First-principles data

PBE0@PBE run on ordered AlP0.5As0.5(11-20) slab in R3m, #160, 11.8 Å thick finished: electron affinity = 3.90 eV
BLYP run on ordered Mg0.2Zn0.8S0.2Se0.8(11-20) slab in R3m, #160, 8.1 Å thick finished: electron affinity = 3.25 eV
r²SCAN run on In2Te5 in Cmc21, sheet, 2 layers finished: electron affinity = 4.05 eV
GGA-PBEsol run on AlGa5P6 in Cm, (010) surface, 5.8 Å film finished: electron affinity = 4.98 eV
SCAN run on AlGa2AsSb2(11-20) slab in P3m1, #156, 8.5 Å thick finished: electron affinity = 4.00 eV
PBEsol+D3(BJ)+SOC run on hexagonal lanthanum(III) oxide(0001) slab in P-3m1, #164, 6.0 Å thick finished: electron affinity = 1.76 eV; vs lab value: La2O3 (P-3m1): electron affinity 1.9 eV
LDA run on MgTe in Fm-3m, (001) surface, 11.9 Å film finished: electron affinity = 4.55 eV
PBE+rVV10L run on In2SbI, nanosheet (remark: doubtful) finished: electron affinity = 3.92 eV
GGA-PBEsol run on tungsten disulphide, point defect V_W⁰ in a sheet, 36-atom supercell finished: electron affinity = 5.41 eV
LAK run on Zn2CaP2(11-20) slab in P-3m1, #164, 8.0 Å thick finished: electron affinity = 2.69 eV
LDA run on Bi2MnS4 in R-3m, #166, nanosheet, 1 ML finished: electron affinity = 4.94 eV
r²SCAN run on Bi3Sb3Se3Te2S4, sheet (remark: doubtful) finished: electron affinity = 4.69 eV
GGA-PBE run on Pb2SSe in R-3m, (11-20) surface, 8.6 Å film finished: electron affinity = 3.42 eV
GGA-PBEsol run on B6C3SeS2, point defect Te_S in a sheet, substituted fraction x = 1/6 (remark: doubtful) finished: electron affinity = 3.79 eV
LDA run on sodium hexachloroniobate(V) in P2_1/c, #14, nanosheet, 2-layer stack finished: electron affinity = 5.60 eV
PBE+D3 run on In3GaP4 in R3m, (11-20) surface, 8.2 Å film finished: electron affinity = 3.75 eV
PBE+D3(BJ) run on Janus SnSSe, nanosheet, 1 ML (remark: doubtful) finished: electron affinity = 5.36 eV
LDA run on ordered W0.5Mo0.5S2 in Pmmn, #59, nanosheet, 2-layer stack finished: electron affinity = 4.44 eV
WC run on magnesium metatitanate, nanosheet finished: electron affinity = 1.74 eV
HSE run on Mn2CrO6, nanosheet finished: electron affinity = 7.22 eV
GGA-PBEsol run on ordered PbS0.6Te0.4(11-20) slab in R-3m, #166, 8.6 Å thick finished: electron affinity = 3.63 eV
r²SCANh run on VTaO5(010) slab in P2_1/m, #11, 5.6 Å thick finished: electron affinity = 4.50 eV
HSE06@PBE run on ordered Mg0.6Zn0.4O(010) slab in Immm, #71, 8.5 Å thick finished: electron affinity = 2.32 eV
r²SCAN run on WMoS3Se, sheet (remark: doubtful) finished: electron affinity = 4.29 eV